| formula | space group | theory | result |
|---|---|---|---|
| BGdO<sub>5</sub>Si | P3<sub>1</sub>, no. 144 | r2SCAN meta-GGA | phonon mean free path at which the normalized cumulative κ<sub>L</sub> reaches 0.5 (BTE with r2SCAN, T = 300 K) 35.3 nm; proportion of heat-carrying phonon scattering due to four-phonon interactions in an r2SCAN BTE calculation at 300 K 5.4 % |
| MoS<sub>2</sub>Te<sub>2</sub>W | Pmn2<sub>1</sub>, no. 31 | r2SCAN+rVV10 | phonon mean free path at which the normalized cumulative κ<sub>L</sub> reaches 0.5 (BTE with r2SCAN, T = 300 K) 74.4 nm; proportion of heat-carrying phonon scattering due to four-phonon interactions in an r2SCAN BTE calculation at 300 K 3.0 % |
| As<sub>2</sub>Ba<sub>4</sub>Pd | R-3m, no. 166 | r2SCAN+rVV10 | phonon mean free path at which the normalized cumulative κ<sub>L</sub> reaches 0.5 (BTE with r2SCAN, T = 300 K) 14.4 nm; proportion of heat-carrying phonon scattering due to four-phonon interactions in an r2SCAN BTE calculation at 300 K 9.8 % |
| Bi<sub>2</sub>S<sub>2</sub>Se | Pnma, no. 62 | r2SCAN+rVV10 | phonon mean free path at which the normalized cumulative κ<sub>L</sub> reaches 0.5 (BTE with r2SCAN, T = 300 K) 15.9 nm; lattice contribution to the thermal conductivity at 300 K (directional average, single isotope per element, r2SCAN + BTE) 1.24 W/mK; proportion of heat-carrying phonon scattering due to four-phonon interactions in an r2SCAN BTE calculation at 300 K 10.6 %; κ<sub>L</sub> along the highest-κ direction at 300 K (r2SCAN, BTE) 2.17 W/mK |
| S<sub>6</sub>Se<sub>2</sub>V<sub>5</sub> | C2/m, no. 12 | r2SCAN meta-GGA | phonon mean free path at which the normalized cumulative κ<sub>L</sub> reaches 0.5 (BTE with r2SCAN, T = 300 K) 58.7 nm; proportion of heat-carrying phonon scattering due to four-phonon interactions in an r2SCAN BTE calculation at 300 K 3.0 % |
| As<sub>2</sub>CaO<sub>6</sub> | P6<sub>3</sub>/mcm, no. 193 | r2SCAN meta-GGA | phonon mean free path at which the normalized cumulative κ<sub>L</sub> reaches 0.5 (BTE with r2SCAN, T = 300 K) 39.5 nm; proportion of heat-carrying phonon scattering due to four-phonon interactions in an r2SCAN BTE calculation at 300 K 3.4 % |
| MnSe | P63mc | r2SCAN meta-GGA | phonon mean free path at which the normalized cumulative κ<sub>L</sub> reaches 0.5 (BTE with r2SCAN, T = 300 K) 94.2 nm; proportion of heat-carrying phonon scattering due to four-phonon interactions in an r2SCAN BTE calculation at 300 K 28.9 % |
| CuO<sub>4</sub>Pd<sub>3</sub> | Cmmm, no. 65 | r2SCAN+rVV10 | phonon mean free path at which the normalized cumulative κ<sub>L</sub> reaches 0.5 (BTE with r2SCAN, T = 300 K) 146.6 nm; proportion of heat-carrying phonon scattering due to four-phonon interactions in an r2SCAN BTE calculation at 300 K 9.8 % |
| BaGe<sub>2</sub>O<sub>5</sub> (barium digermanate) | Cmce, no. 64 | r2SCAN meta-GGA | phonon mean free path at which the normalized cumulative κ<sub>L</sub> reaches 0.5 (BTE with r2SCAN, T = 300 K) 35.7 nm; proportion of heat-carrying phonon scattering due to four-phonon interactions in an r2SCAN BTE calculation at 300 K 5.0 % |
| MgCo<sub>2</sub>O<sub>4</sub> (magnesium cobaltite) | P4<sub>1</sub>22, no. 91 | r2SCAN meta-GGA | phonon mean free path at which the normalized cumulative κ<sub>L</sub> reaches 0.5 (BTE with r2SCAN, T = 300 K) 150.3 nm; proportion of heat-carrying phonon scattering due to four-phonon interactions in an r2SCAN BTE calculation at 300 K 3.2 %; r2SCAN lattice thermal conductivity to linear CTE ratio κ<sub>L</sub>/α at 300 K 5.42 MW/m |
| Ga<sub>4</sub>KO<sub>8</sub>Rb<sub>3</sub> | P2<sub>1</sub>2<sub>1</sub>2<sub>1</sub>, no. 19 | r2SCAN+rVV10 | phonon mean free path at which the normalized cumulative κ<sub>L</sub> reaches 0.5 (BTE with r2SCAN, T = 300 K) 18.6 nm; lattice contribution to the thermal conductivity at 300 K (directional average, single isotope per element, r2SCAN + BTE) 1.31 W/mK; proportion of heat-carrying phonon scattering due to four-phonon interactions in an r2SCAN BTE calculation at 300 K 21.0 % |
| Ca<sub>2</sub>Ge<sub>7</sub>O<sub>16</sub> | P-4b2, no. 117 | r2SCAN meta-GGA | phonon mean free path at which the normalized cumulative κ<sub>L</sub> reaches 0.5 (BTE with r2SCAN, T = 300 K) 9.8 nm; proportion of heat-carrying phonon scattering due to four-phonon interactions in an r2SCAN BTE calculation at 300 K 14.9 % |
| BePd<sub>2</sub>S<sub>3</sub> | I-4m2, no. 119 | r2SCAN meta-GGA | phonon mean free path at which the normalized cumulative κ<sub>L</sub> reaches 0.5 (BTE with r2SCAN, T = 300 K) 83.2 nm; lattice contribution to the thermal conductivity at 300 K (directional average, single isotope per element, r2SCAN + BTE) 28.13 W/mK; proportion of heat-carrying phonon scattering due to four-phonon interactions in an r2SCAN BTE calculation at 300 K 9.6 %; r2SCAN gain in phonon thermal conductivity at 300 K with all elements monoisotopic 10.7 % |
| CuHgInTe3 | C2221 | r2SCAN meta-GGA | phonon mean free path at which the normalized cumulative κ<sub>L</sub> reaches 0.5 (BTE with r2SCAN, T = 300 K) 40.3 nm; 4ph share of heat-carrying phonon scattering at T = 300 K in r2SCAN 27 % |
| spinel tricobalt tetraselenide | - | r2SCAN meta-GGA | phonon mean free path at which the normalized cumulative κ<sub>L</sub> reaches 0.5 (BTE with r2SCAN, T = 300 K) 95.4 nm; proportion of heat-carrying phonon scattering due to four-phonon interactions in an r2SCAN BTE calculation at 300 K 4.4 % |
| BaGa12O19 | P63mc | r2SCAN meta-GGA | phonon mean free path at which the normalized cumulative κ<sub>L</sub> reaches 0.5 (BTE with r2SCAN, T = 300 K) 19.7 nm; proportion of heat-carrying phonon scattering due to four-phonon interactions in an r2SCAN BTE calculation at 300 K 5.3 % |
| Ni5Al6O14 | C2/m | r2SCAN meta-GGA | phonon mean free path at which the normalized cumulative κ<sub>L</sub> reaches 0.5 (BTE with r2SCAN, T = 300 K) 60.4 nm; proportion of heat-carrying phonon scattering due to four-phonon interactions in an r2SCAN BTE calculation at 300 K 3.7 % |